Au4Al3 (I4/mmm)
functional: LDA
mean density of states in a window of roughly ±0.2 eV centred on E<sub>F</sub>: 0.171 states/eV per atom

Sr<sub>2</sub>AgGa<sub>3</sub> (P-6m2, #187)
functional: MS-PBEl
mean density of states in a window of roughly ±0.2 eV centred on E<sub>F</sub>: 0.721 states/eV per atom

In2SiO (I-42d)
functional: LDA
mean density of states in a window of roughly ±0.2 eV centred on E<sub>F</sub>: 0.104 states/eV per atom

Ga<sub>4</sub>Sb<sub>3</sub>As (P3m1, #156)
functional: r²SCAN+D4
mean density of states in a window of roughly ±0.2 eV centred on E<sub>F</sub>: 0.027 states/eV per atom

TiPtAl5 (P4/mmm)
functional: GGA-PBEsol
mean density of states in a window of roughly ±0.2 eV centred on E<sub>F</sub>: 0.496 states/eV per atom
G<sub>H</sub>: 57.57 GPa
Young's modulus E in the Hill approximation: 149.0 GPa
stiffness matrix element C11: 219.1 GPa
stiffness matrix element C12: 48.32 GPa
stiffness matrix element C13: 90.20 GPa

Mo<sub>3</sub>SSe<sub>3</sub>Te<sub>2</sub> (P3m1, #156)
functional: rVV10
mean density of states in a window of roughly ±0.2 eV centred on E<sub>F</sub>: 0.398 states/eV per atom
G<sub>H</sub>: 17.14 GPa
Young's modulus E in the Hill approximation: 45.55 GPa
stiffness matrix element C11: 134.8 GPa
stiffness matrix element C12: 9.42 GPa
stiffness matrix element C13: 25.27 GPa

L12 Ni<sub>3</sub>Ge, -4.5% isotropic strain within the (111) plane
functional: LDA+SOC
remark: doubtful: the average over energy may be far from the value at the Fermi level itself, and can even change the other way
mean density of states in a window of roughly ±0.2 eV centred on E<sub>F</sub>: 0.522 states/eV per atom

CuAgSn (P4/nmm), on the lattice of CuInSn
functional: LDA
mean density of states in a window of roughly ±0.2 eV centred on E<sub>F</sub>: 0.417 states/eV per atom

NbTiCN (P-6m2)
functional: AM05
mean density of states in a window of roughly ±0.2 eV centred on E<sub>F</sub>: 0.463 states/eV per atom

Ru<sub>2</sub>CuAl (P4/mmm, #123)
functional: r²SCAN
mean density of states in a window of roughly ±0.2 eV centred on E<sub>F</sub>: 0.758 states/eV per atom
isotropically averaged Drude plasma energy: 5.870 eV
Drude plasma frequency for light polarized in the basal plane: 5.847 eV
free-carrier plasma energy in the c direction: 5.916 eV
ρ<sub>0λ</sub> averaged over transport directions: 7.235 10⁻¹⁶ Ω m²
basal-plane ρλ: 7.123 10⁻¹⁶ Ω m²

Ca2AuSb (P4/mmm)
functional: HSE
mean density of states in a window of roughly ±0.2 eV centred on E<sub>F</sub>: 0.245 states/eV per atom
mean carrier speed at the Fermi energy: 7.681 10⁵ m/s

CsAgAsCl<sub>6</sub> (C2, #5), [001] axis strained by +1%, remaining dimensions unchanged
functional: SCAN+rVV10
remark: doubtful: the average over energy may be far from the value at the Fermi level itself, and can even change the other way
mean density of states in a window of roughly ±0.2 eV centred on E<sub>F</sub>: 0.582 states/eV per atom

Sc4AsSb3 (Cmmm)
functional: AM05
mean density of states in a window of roughly ±0.2 eV centred on E<sub>F</sub>: 0.189 states/eV per atom

KBaTi<sub>2</sub>O<sub>6</sub> (Pmm2, #25)
functional: OFR2
mean density of states in a window of roughly ±0.2 eV centred on E<sub>F</sub>: 0.506 states/eV per atom

Ta<sub>2</sub>Al (I4/mmm, #139)
functional: r²SCAN
mean density of states in a window of roughly ±0.2 eV centred on E<sub>F</sub>: 0.877 states/eV per atom
mean carrier speed at the Fermi energy: 3.302 10⁵ m/s

CoCuSn<sub>8</sub> (C222, #21)
functional: LDA
mean density of states in a window of roughly ±0.2 eV centred on E<sub>F</sub>: 0.400 states/eV per atom

Ca<sub>4</sub>Pd (Pm-3m, #221)
functional: HSE
mean density of states in a window of roughly ±0.2 eV centred on E<sub>F</sub>: 0.585 states/eV per atom

HfFe5 (Cmmm)
functional: revTPSS
mean density of states in a window of roughly ±0.2 eV centred on E<sub>F</sub>: 0.620 states/eV per atom
spin polarization near the Fermi level: -34.36 %
largest local spin magnetic moment μ<sub>spin</sub>: 2.385 μB

ScZrSnN (P-3m1, #164), using the ScTiSnN cell parameters
functional: GGA-PBEsol
mean density of states in a window of roughly ±0.2 eV centred on E<sub>F</sub>: 0.300 states/eV per atom

FeNi<sub>2</sub>Te<sub>4</sub> (C2/m, #12), +3% (001) biaxial strain, out-of-plane dimension fixed
functional: LDA
mean density of states in a window of roughly ±0.2 eV centred on E<sub>F</sub>: 0.973 states/eV per atom
spin polarization near the Fermi level: -39.86 %
largest local spin magnetic moment μ<sub>spin</sub>: 1.729 μB

TiTa<sub>3</sub>N<sub>4</sub> (P-6m2, #187), using the TiMo<sub>3</sub>N<sub>4</sub> cell parameters
functional: GGA-PBEsol
mean density of states in a window of roughly ±0.2 eV centred on E<sub>F</sub>: 0.420 states/eV per atom

BaIn<sub>2</sub>AgZn (I4mm, #107)
functional: GGA-PBEsol
mean density of states in a window of roughly ±0.2 eV centred on E<sub>F</sub>: 0.532 states/eV per atom

tetragonal SrCuO<sub>2</sub>
functional: optPBE-vdW
mean density of states in a window of roughly ±0.2 eV centred on E<sub>F</sub>: 0.193 states/eV per atom
mean carrier speed at the Fermi energy: 6.381 10⁵ m/s

W6MoSn (Pm-3), on the lattice of Nb6MoSn
functional: MS1
remark: doubtful
mean density of states in a window of roughly ±0.2 eV centred on E<sub>F</sub>: 0.597 states/eV per atom

Nb<sub>3</sub>C (Immm, #71)
functional: r²SCAN+rVV10
mean density of states in a window of roughly ±0.2 eV centred on E<sub>F</sub>: 0.632 states/eV per atom
mean carrier speed at the Fermi energy: 3.612 10⁵ m/s

Y<sub>2</sub>Co<sub>2</sub>Cu (Immm, #71), using the Y<sub>2</sub>Ir<sub>2</sub>Cu cell parameters
functional: AM05
mean density of states in a window of roughly ±0.2 eV centred on E<sub>F</sub>: 0.926 states/eV per atom
spin polarization near the Fermi level: -22.87 %
largest local spin magnetic moment μ<sub>spin</sub>: 0.276 μB

MnAu<sub>2</sub>Ga (Fm-3m, #225)
functional: LDA
mean density of states in a window of roughly ±0.2 eV centred on E<sub>F</sub>: 0.433 states/eV per atom
mean carrier speed at the Fermi energy: 7.416 10⁵ m/s
spin polarization near the Fermi level: -17.28 %
largest local spin magnetic moment μ<sub>spin</sub>: 3.679 μB

Fe<sub>5</sub>Pt (Cmmm, #65)
functional: LDA
mean density of states in a window of roughly ±0.2 eV centred on E<sub>F</sub>: 0.804 states/eV per atom
spin polarization near the Fermi level: -32.04 %
largest local spin magnetic moment μ<sub>spin</sub>: 2.644 μB

CaLaPd<sub>2</sub>As<sub>2</sub> (P-3m1, #164), uniaxial [11-20] strain of +1.2%
functional: r²SCAN
mean density of states in a window of roughly ±0.2 eV centred on E<sub>F</sub>: 0.259 states/eV per atom
strain energy: 0.836 meV atom⁻¹
axial stress under uniaxial loading (tensile positive): 1.129 GPa

Ba2YPdO6 (Fm-3m)
functional: HSEsol
mean density of states in a window of roughly ±0.2 eV centred on E<sub>F</sub>: 0.793 states/eV per atom

InMg (P4/mmm)
functional: AM05
mean density of states in a window of roughly ±0.2 eV centred on E<sub>F</sub>: 0.390 states/eV per atom

YScCTe (P-3m1, #164)
functional: BEEF-vdW
mean density of states in a window of roughly ±0.2 eV centred on E<sub>F</sub>: 0.229 states/eV per atom